We ran HSE06+SOC on holes in BaGeOF4 in Pbcm and found that its peak τ-scaled power factor σS²/τ at 300 K is 23 ×10¹⁰ W/(m K² s), its peak τ-scaled power factor σS²/τ at 600 K is 31 ×10¹⁰ W/(m K² s) and its peak τ-scaled power factor σS²/τ at 900 K is 36 ×10¹⁰ W/(m K² s).
When CaZnSn in #186 is calculated with r2SCAN meta-GGA, the average Ca vibrational frequency ωav is 171 cm^-1, the average Zn vibrational frequency ωav is 125 cm^-1 and the average Sn vibrational frequency ωav is 113 cm^-1.